DFT results

[DFT-r2SCAN] Ge1 Mn5 O12 (No. 65): theoretical band gap = 0.66 eV
[DD-RSH-CAM with spin-orbit coupling] Cu2GaAlSe4 (I-4): theoretical band gap = 2.35 eV [measured: CuAl0.5Ga0.5Se2 (alloy): band gap 2.21 eV (single crystal, 10 K, from A exciton series, wavelength-modulated reflectivity)]
[DFT-HSE06] YbOs3PtSb12 (ytterbium osmium platinum antimonide) (No. 148): theoretical band gap = 0.33 eV
[DFT-HSE06] CsScTe2 (cesium scandium telluride) (No. 166): theoretical band gap = 1.61 eV
[DFT-HSE06] Ge2 Pd1 Rb2 S6 (No. 71): theoretical band gap = 2.55 eV
[r2SCAN+U] CaMo2O4 (calcium molybdenum oxide) (No. 62): theoretical band gap = 3.38 eV
[DFT-HSE06] PbAl9P9Te2S36 (P1): theoretical band gap = 1.33 eV
[DFT-r2SCAN] CaRh2O4 (calcium rhodium oxide) (No. 227): theoretical band gap = 1.62 eV
[DFT-HSE06] HfZrCl8 (hafnium zirconium chloride) (No. 3): theoretical band gap = 4.89 eV
[DFT-HSE06] Ba6Gd2Mo3O18 (barium gadolinium molybdenum oxide) (No. 148): theoretical band gap = 3.32 eV
[r2SCAN+U] FeS2O6 (P-1): theoretical band gap = 3.14 eV
[G0W0 with spin-orbit coupling] cubic GaN: theoretical band gap = 3.32 eV [measured: band gap 3.28 eV (zinc blende, direct)]
[DFT-HSE06] Li2 O17 Sr8 (No. 139): theoretical band gap = 4.94 eV
[DFT-r2SCAN] LuMgGaO4 (lutetium magnesium gallium oxide) (No. 160): theoretical band gap = 3.38 eV
[DFT-r2SCAN] Ca1 La1 Na1 O6 Zn3 (No. 19): theoretical band gap = 2.75 eV
[r2SCAN+rVV10] As2 Ga2 Mg1 S4 (No. 166): theoretical band gap = 1.28 eV
[DD-r2SCANH with spin-orbit coupling] BaTe2O4F2·H2O (No. 15): theoretical band gap = 6.56 eV
[r2SCAN+rVV10] NaC4 (sodium carbide) (No. 71): theoretical band gap = 0.00 eV
[DFT-HSE06] CS2 (I-42d): theoretical band gap = 2.44 eV
[r2SCAN+rVV10] MgB4 (magnesium boride) (No. 191): theoretical band gap = 0.00 eV
[DFT-HSE06] MnAlSi (manganese aluminum silicide) (No. 129): theoretical band gap = 2.18 eV
[DFT-HSE06] AlN (aluminum nitride) (No. 178): theoretical band gap = 1.95 eV [measured: AlN (P63mc): band gap 6.1 eV]
[DFT-HSE06] BeSnP2 (I-42d): theoretical band gap = 1.65 eV
[DD-r2SCANH with spin-orbit coupling] MgAl2HfN4 (magnesium aluminum hafnium nitride) (No. 7): theoretical band gap = 5.55 eV